First-principles data

ZnSnP2(110)/AlGaAs2(112) [zincblende (110)], lattice match 3; r²SCAN+rVV10 with dielectric-dependent hybrid r²SCAN band edges (remark: not checked against measurements); valence offset (film less substrate): -0.01 eV; conduction offset (film less substrate): -0.09 eV
Rh on AlGaN2(10-10); r²SCAN with HSE06 band edges (remark: this method failed its lab check); electron barrier: 2.03 eV; hole barrier: 2.15 eV
4H-SiC channel with an a-La0.7Al0.3O1.5 dielectric; r²SCAN with hybrid band edges (remark: a learned potential made the glass); hole barrier: 1.958 eV
Zr5Si3/AlN(000-1) interface; r²SCAN with HSE06 band edges (remark: this method failed its lab check); electron barrier: 2.47 eV; hole barrier: 3.14 eV
SiH on MoSi2N4; r²SCAN+rVV10 with HSE06 band edges (remark: this method failed a lab check: barrier for holes); hole barrier from the lower sheet into the upper: -0.400 eV
BaSrTi2O6(110) [perovskite (100)]/Cs2O(10-14); r²SCAN+rVV10; work of separation: 2.07 J/m²; shortest distance across: 1.80 Å; interface dipole: 3.48 eV
amorphous SiO2/largely crystalline HfO2 with an oxide layer whose cations are 50% Al and 50% Lu; r²SCAN with HSE06's opening (remark: a learned potential made the glass); calculated slab gap: 4.948 eV
TiIr3(111)/CoPt(101); r²SCAN+rVV10; work of separation: 4.92 J/m²; shortest distance across: 2.58 Å; contact potential: 0.10 eV
P42/nmc Nb4O5(101) on P-6m2 InSe(0001); r²SCAN+rVV10 with HSE06 band edges (remark: this method failed a lab check: a barrier's change between two metals on one substrate); electron barrier: 0.32 eV; hole barrier: 0.78 eV
I4/mmm Pt2Si(101) on I4/mmm Ba4As2O(001); r²SCAN+rVV10; shortest distance across: 2.61 Å; interface dipole: 2.45 eV
ScGa3/GaN(10-10) interface; r²SCAN with HSE06 band edges (remark: this method failed its lab check); electron barrier: 0.66 eV; hole barrier: 2.49 eV
AuSi gate electrode on a-Al2O3; r²SCAN (remark: a learned potential made the glass); work function of the parted electrode: 4.822 eV; unrelaxed work of separation: 1.363 J/m²